Simulation summary

crystal, symmetry, method, result
ZnMn₄O₈, "R3̄m, no. 166", r2SCAN+U, rms thermal displacement of Zn atoms parallel to c at 298 K 0.066 angstrom; square root of the mean-square displacement (MSD) of Zn along an axis normal to c at 298 K 0.106 angstrom; rms thermal displacement of Mn atoms parallel to c at 298 K 0.098 angstrom; square root of the mean-square displacement (MSD) of Mn along an axis normal to c at 298 K 0.059 angstrom; rms thermal displacement of O atoms parallel to c at 298 K 0.081 angstrom; square root of the mean-square displacement (MSD) of O along an axis normal to c at 298 K 0.073 angstrom
ganomalite (Ca₅Pb₉MnSi₉O₃₃), -, r2SCAN+U, rms thermal displacement of Ca atoms parallel to c at 298 K 0.078 angstrom; square root of the mean-square displacement (MSD) of Ca along an axis normal to c at 298 K 0.108 angstrom; rms thermal displacement of Pb atoms parallel to c at 298 K 0.096 angstrom; square root of the mean-square displacement (MSD) of Pb along an axis normal to c at 298 K 0.117 angstrom; rms thermal displacement of Mn atoms parallel to c at 298 K 0.078 angstrom; square root of the mean-square displacement (MSD) of Mn along an axis normal to c at 298 K 0.089 angstrom
NaC6O2Br4, P21/c, r2SCAN+rVV10, rms vibrational amplitude of Na in the a direction at 298 K 0.128 angstrom; rms displacement of Na along the b axis at 298 K 0.142 angstrom; rms thermal displacement of Na atoms parallel to c at 298 K 0.231 angstrom; rms vibrational amplitude of C in the a direction at 298 K 0.111 angstrom; rms displacement of C along the b axis at 298 K 0.142 angstrom; rms thermal displacement of C atoms parallel to c at 298 K 0.131 angstrom
YAl₇N₈, "Cm, no. 8", r2SCAN meta-GGA, rms vibrational amplitude of N in the a direction at 298 K 0.065 angstrom; rms displacement of N along the b axis at 298 K 0.063 angstrom; rms thermal displacement of N atoms parallel to c at 298 K 0.064 angstrom
CaScRuO₆, "P3̄1c, no. 163", r2SCAN meta-GGA, rms thermal displacement of Ca atoms parallel to c at 298 K 0.082 angstrom; square root of the mean-square displacement (MSD) of Ca along an axis normal to c at 298 K 0.096 angstrom; rms thermal displacement of Sc atoms parallel to c at 298 K 0.126 angstrom; square root of the mean-square displacement (MSD) of Sc along an axis normal to c at 298 K 0.079 angstrom; rms thermal displacement of Ru atoms parallel to c at 298 K 0.094 angstrom; square root of the mean-square displacement (MSD) of Ru along an axis normal to c at 298 K 0.068 angstrom
K₂GdF₅, "Pnma, no. 62", r2SCAN meta-GGA, rms vibrational amplitude of K in the a direction at 298 K 0.121 angstrom; rms displacement of K along the b axis at 298 K 0.126 angstrom; rms thermal displacement of K atoms parallel to c at 298 K 0.131 angstrom; rms vibrational amplitude of Gd in the a direction at 298 K 0.101 angstrom; rms displacement of Gd along the b axis at 298 K 0.078 angstrom; rms thermal displacement of Gd atoms parallel to c at 298 K 0.095 angstrom
SrGeIrO₆, "P3̄1c, no. 163", r2SCAN meta-GGA, rms thermal displacement of Sr atoms parallel to c at 298 K 0.074 angstrom; square root of the mean-square displacement (MSD) of Sr along an axis normal to c at 298 K 0.093 angstrom; rms thermal displacement of Ge atoms parallel to c at 298 K 0.081 angstrom; square root of the mean-square displacement (MSD) of Ge along an axis normal to c at 298 K 0.064 angstrom; rms thermal displacement of Ir atoms parallel to c at 298 K 0.076 angstrom; square root of the mean-square displacement (MSD) of Ir along an axis normal to c at 298 K 0.058 angstrom
CsCa(CO₃)F, "P6̄2m, no. 189", r2SCAN meta-GGA, rms thermal displacement of O atoms parallel to c at 298 K 0.146 angstrom; square root of the mean-square displacement (MSD) of O along an axis normal to c at 298 K 0.099 angstrom; rms thermal displacement of F atoms parallel to c at 298 K 0.092 angstrom; square root of the mean-square displacement (MSD) of F along an axis normal to c at 298 K 0.148 angstrom
C4H12Cl2FeO4, P21/c, r2SCAN+rVV10, rms vibrational amplitude of C in the a direction at 298 K 0.135 angstrom; rms displacement of C along the b axis at 298 K 0.155 angstrom; rms thermal displacement of C atoms parallel to c at 298 K 0.158 angstrom; rms vibrational amplitude of O in the a direction at 298 K 0.150 angstrom; rms displacement of O along the b axis at 298 K 0.151 angstrom; rms thermal displacement of O atoms parallel to c at 298 K 0.145 angstrom
defect chalcopyrite HgGa2Se4, I-4, r2SCAN+rVV10, rms thermal displacement of Hg atoms parallel to c at 298 K 0.149 angstrom; square root of the mean-square displacement (MSD) of Hg along an axis normal to c at 298 K 0.137 angstrom; rms thermal displacement of Ga atoms parallel to c at 298 K 0.104 angstrom; square root of the mean-square displacement (MSD) of Ga along an axis normal to c at 298 K 0.111 angstrom; rms thermal displacement of Se atoms parallel to c at 298 K 0.108 angstrom; square root of the mean-square displacement (MSD) of Se along an axis normal to c at 298 K 0.108 angstrom
Mg₂InSbO₆, "R3, no. 146", r2SCAN meta-GGA, rms thermal displacement of Mg atoms parallel to c at 298 K 0.075 angstrom; square root of the mean-square displacement (MSD) of Mg along an axis normal to c at 298 K 0.069 angstrom; rms thermal displacement of In atoms parallel to c at 298 K 0.064 angstrom; square root of the mean-square displacement (MSD) of In along an axis normal to c at 298 K 0.060 angstrom; rms thermal displacement of Sb atoms parallel to c at 298 K 0.053 angstrom; square root of the mean-square displacement (MSD) of Sb along an axis normal to c at 298 K 0.051 angstrom
BaCe(CO₃)₂F, "R3̄m, no. 166", r2SCAN+U, rms thermal displacement of Ba atoms parallel to c at 298 K 0.094 angstrom; square root of the mean-square displacement (MSD) of Ba along an axis normal to c at 298 K 0.140 angstrom; rms thermal displacement of Ce atoms parallel to c at 298 K 0.083 angstrom; square root of the mean-square displacement (MSD) of Ce along an axis normal to c at 298 K 0.082 angstrom; rms thermal displacement of C atoms parallel to c at 298 K 0.093 angstrom; square root of the mean-square displacement (MSD) of C along an axis normal to c at 298 K 0.083 angstrom
ordered Sc₂Te₂.₅Se₀.₅, "C2/m, no. 12", r2SCAN+rVV10, rms vibrational amplitude of Se in the a direction at 298 K 0.089 angstrom; rms displacement of Se along the b axis at 298 K 0.088 angstrom; rms thermal displacement of Se atoms parallel to c at 298 K 0.092 angstrom
RbTmO₂, "R3̄m, no. 166", r2SCAN meta-GGA, rms thermal displacement of Rb atoms parallel to c at 298 K 0.099 angstrom; square root of the mean-square displacement (MSD) of Rb along an axis normal to c at 298 K 0.103 angstrom; rms thermal displacement of Tm atoms parallel to c at 298 K 0.072 angstrom; square root of the mean-square displacement (MSD) of Tm along an axis normal to c at 298 K 0.060 angstrom; rms thermal displacement of O atoms parallel to c at 298 K 0.081 angstrom; square root of the mean-square displacement (MSD) of O along an axis normal to c at 298 K 0.076 angstrom
MgAlCrO₄ spinel, "Imma, no. 74", r2SCAN+U, rms vibrational amplitude of Cr in the a direction at 298 K 0.055 angstrom; rms displacement of Cr along the b axis at 298 K 0.054 angstrom; rms thermal displacement of Cr atoms parallel to c at 298 K 0.054 angstrom; rms vibrational amplitude of O in the a direction at 298 K 0.064 angstrom; rms displacement of O along the b axis at 298 K 0.064 angstrom; rms thermal displacement of O atoms parallel to c at 298 K 0.063 angstrom
SrCo₂(PO₄)₂, "P1̄, no. 2", r2SCAN+U, rms vibrational amplitude of Sr in the a direction at 298 K 0.096 angstrom; rms displacement of Sr along the b axis at 298 K 0.093 angstrom; rms thermal displacement of Sr atoms parallel to c at 298 K 0.085 angstrom; rms vibrational amplitude of Co in the a direction at 298 K 0.095 angstrom; rms displacement of Co along the b axis at 298 K 0.091 angstrom; rms thermal displacement of Co atoms parallel to c at 298 K 0.093 angstrom
tricopper silicide (Cu₃Si), "Pmmn, no. 59", r2SCAN meta-GGA, rms vibrational amplitude of Cu in the a direction at 298 K 0.083 angstrom; rms displacement of Cu along the b axis at 298 K 0.087 angstrom; rms thermal displacement of Cu atoms parallel to c at 298 K 0.087 angstrom; rms vibrational amplitude of Si in the a direction at 298 K 0.072 angstrom; rms displacement of Si along the b axis at 298 K 0.078 angstrom; rms thermal displacement of Si atoms parallel to c at 298 K 0.083 angstrom
Ba2ZrSe2S2, I4/mmm, r2SCAN+rVV10, rms thermal displacement of S atoms parallel to c at 298 K 0.131 angstrom; square root of the mean-square displacement (MSD) of S along an axis normal to c at 298 K 0.108 angstrom
Lu₄Zr₃O₁₂, "P1̄, no. 2", r2SCAN meta-GGA, rms vibrational amplitude of Lu in the a direction at 298 K 0.065 angstrom; rms displacement of Lu along the b axis at 298 K 0.061 angstrom; rms thermal displacement of Lu atoms parallel to c at 298 K 0.063 angstrom; rms vibrational amplitude of Zr in the a direction at 298 K 0.058 angstrom; rms displacement of Zr along the b axis at 298 K 0.059 angstrom; rms thermal displacement of Zr atoms parallel to c at 298 K 0.070 angstrom
zinc silicate (Zn₂SiO₄), "I4̄2m, no. 121", r2SCAN meta-GGA, rms thermal displacement of Zn atoms parallel to c at 298 K 0.098 angstrom; square root of the mean-square displacement (MSD) of Zn along an axis normal to c at 298 K 0.082 angstrom; rms thermal displacement of Si atoms parallel to c at 298 K 0.074 angstrom; square root of the mean-square displacement (MSD) of Si along an axis normal to c at 298 K 0.075 angstrom; rms thermal displacement of O atoms parallel to c at 298 K 0.095 angstrom; square root of the mean-square displacement (MSD) of O along an axis normal to c at 298 K 0.087 angstrom
Na₂Er₂O(BO₃)₂, "P2₁/c, no. 14", r2SCAN meta-GGA, rms vibrational amplitude of Na in the a direction at 298 K 0.103 angstrom; rms displacement of Na along the b axis at 298 K 0.134 angstrom; rms thermal displacement of Na atoms parallel to c at 298 K 0.114 angstrom; rms vibrational amplitude of Er in the a direction at 298 K 0.067 angstrom; rms displacement of Er along the b axis at 298 K 0.061 angstrom; rms thermal displacement of Er atoms parallel to c at 298 K 0.067 angstrom
zinc fluorosilicate (ZnSiF₆), "R3̄, no. 148", r2SCAN meta-GGA, rms thermal displacement of Zn atoms parallel to c at 298 K 0.085 angstrom; square root of the mean-square displacement (MSD) of Zn along an axis normal to c at 298 K 0.088 angstrom; rms thermal displacement of Si atoms parallel to c at 298 K 0.073 angstrom; square root of the mean-square displacement (MSD) of Si along an axis normal to c at 298 K 0.078 angstrom; rms thermal displacement of F atoms parallel to c at 298 K 0.105 angstrom; square root of the mean-square displacement (MSD) of F along an axis normal to c at 298 K 0.104 angstrom
LiYW2O8, P2/c, r2SCAN meta-GGA, rms vibrational amplitude of W in the a direction at 298 K 0.073 angstrom; rms displacement of W along the b axis at 298 K 0.086 angstrom; rms thermal displacement of W atoms parallel to c at 298 K 0.078 angstrom; rms vibrational amplitude of O in the a direction at 298 K 0.101 angstrom; rms displacement of O along the b axis at 298 K 0.112 angstrom; rms thermal displacement of O atoms parallel to c at 298 K 0.100 angstrom
Y3Mg7Ru, P63/mmc, r2SCAN meta-GGA, rms thermal displacement of Y atoms parallel to c at 298 K 0.094 angstrom; square root of the mean-square displacement (MSD) of Y along an axis normal to c at 298 K 0.099 angstrom; rms thermal displacement of Mg atoms parallel to c at 298 K 0.124 angstrom; square root of the mean-square displacement (MSD) of Mg along an axis normal to c at 298 K 0.121 angstrom; rms thermal displacement of Ru atoms parallel to c at 298 K 0.086 angstrom; square root of the mean-square displacement (MSD) of Ru along an axis normal to c at 298 K 0.096 angstrom
Ba3Sr2CaO6, C2/m, r2SCAN meta-GGA, rms vibrational amplitude of Ca in the a direction at 298 K 0.098 angstrom; rms displacement of Ca along the b axis at 298 K 0.097 angstrom; rms thermal displacement of Ca atoms parallel to c at 298 K 0.090 angstrom; rms vibrational amplitude of O in the a direction at 298 K 0.102 angstrom; rms displacement of O along the b axis at 298 K 0.102 angstrom; rms thermal displacement of O atoms parallel to c at 298 K 0.102 angstrom
Mg2VO3, Immm, r2SCAN+U, rms vibrational amplitude of Mg in the a direction at 298 K 0.063 angstrom; rms displacement of Mg along the b axis at 298 K 0.066 angstrom; rms thermal displacement of Mg atoms parallel to c at 298 K 0.063 angstrom; rms vibrational amplitude of V in the a direction at 298 K 0.059 angstrom; rms displacement of V along the b axis at 298 K 0.053 angstrom; rms thermal displacement of V atoms parallel to c at 298 K 0.053 angstrom
ordered Mg₀.₇₅Cd₀.₂₅O, "Pmn2₁, no. 31", r2SCAN meta-GGA, rms vibrational amplitude of Mg in the a direction at 298 K 0.078 angstrom; rms displacement of Mg along the b axis at 298 K 0.078 angstrom; rms thermal displacement of Mg atoms parallel to c at 298 K 0.083 angstrom; rms vibrational amplitude of Cd in the a direction at 298 K 0.086 angstrom; rms displacement of Cd along the b axis at 298 K 0.088 angstrom; rms thermal displacement of Cd atoms parallel to c at 298 K 0.093 angstrom
hexagonal cuprous ferrite, -, r2SCAN+U, rms thermal displacement of Cu atoms parallel to c at 298 K 0.063 angstrom; square root of the mean-square displacement (MSD) of Cu along an axis normal to c at 298 K 0.128 angstrom; rms thermal displacement of Fe atoms parallel to c at 298 K 0.085 angstrom; square root of the mean-square displacement (MSD) of Fe along an axis normal to c at 298 K 0.066 angstrom; rms thermal displacement of O atoms parallel to c at 298 K 0.067 angstrom; square root of the mean-square displacement (MSD) of O along an axis normal to c at 298 K 0.079 angstrom
C4H12N2NiO6S2, P21/c, r2SCAN+rVV10, rms vibrational amplitude of N in the a direction at 298 K 0.124 angstrom; rms displacement of N along the b axis at 298 K 0.119 angstrom; rms thermal displacement of N atoms parallel to c at 298 K 0.122 angstrom; rms vibrational amplitude of H in the a direction at 298 K 0.190 angstrom; rms displacement of H along the b axis at 298 K 0.186 angstrom; rms thermal displacement of H atoms parallel to c at 298 K 0.192 angstrom
BiGeTe₃, "C2/m, no. 12", r2SCAN+rVV10, rms vibrational amplitude of Te in the a direction at 298 K 0.123 angstrom; rms displacement of Te along the b axis at 298 K 0.115 angstrom; rms thermal displacement of Te atoms parallel to c at 298 K 0.124 angstrom
calcium zirconate (CaZrO₃), "Cmcm, no. 63", r2SCAN meta-GGA, rms vibrational amplitude of O in the a direction at 298 K 0.073 angstrom; rms displacement of O along the b axis at 298 K 0.075 angstrom; rms thermal displacement of O atoms parallel to c at 298 K 0.080 angstrom
Zr2FeNiSb2, I-42d, r2SCAN meta-GGA, rms thermal displacement of Sb atoms parallel to c at 298 K 0.063 angstrom; square root of the mean-square displacement (MSD) of Sb along an axis normal to c at 298 K 0.063 angstrom